* La2Ir4SbAs3 [No. 115], neutral Ir vacancy (site 2 of 3), 30-atom cell: MS0 density of states N(E) averaged over approximately E_F ± 0.4 eV 0.488 states/eV per atom
* Mg2ZnSSe2 [No. 36]: HSE formation energy -1.27 eV/atom
* Ta2Zn3Al3 [No. 47], neutral Zn-on-Al antisite (site 2 of 3), 32-atom cell, from the pure elements: GGA-PBEsol ΔE_f -0.09 eV
* Mg2Si [No. 225]: r²SCAN (remark: doubtful) refractive index at 193 nm 0.435 [experimental value: refractive index 4 (at 550 nm, approximate value)]
* Nb3Te5 [P1], neutral Te vacancy (site 7 of 10), 32-atom cell, Te-rich: GGA-PBEsol ΔE_f 2.91 eV
* Mo4SSe4Te3 [No. 8], neutral S-on-Mo antisite (next to 2 Se and 4 Te), 24-atom cell: rVV10 theoretical ε(lowest unoccupied) − ε(highest occupied) 0.000 eV
* Li3PS4 [No. 31], N-for-S substitution (site 2 of 3), 1 in 16: r²SCAN total spin moment per cell 1 Bohr magnetons, maximum spin magnetic moment on a single atom 0.459 Bohr magnetons
* ScGe3 [No. 63], neutral Ge vacancy (site 3 of 3), 32-atom cell, Sc-rich: GGA-PBEsol ΔE_f 0.82 eV
* Sc3VRu4 [No. 123]: HSE12s density of states N(E) averaged over approximately E_F ± 0.4 eV 0.341 states/eV per atom
* Cs2CuBrCl6 [I4/mmm], Se substituting for Br, 1 in 4: GGA-PBEsol substitutional energy -0.59 eV
* Mg2ScZn [F-43m], neutral Mg vacancy (next to 4 Mg and 4 Sc), 32-atom cell: GGA-PBEsol density of states N(E) averaged over approximately E_F ± 0.4 eV 0.481 states/eV per atom
* Y2Co17 [No. 166], neutral Co vacancy (10-fold site), 38-atom cell: r²SCAN mean outward relaxation of the nearest neighbours around the defect -0.066 Å, displacement d_max of the most displaced host atom 0.104 Å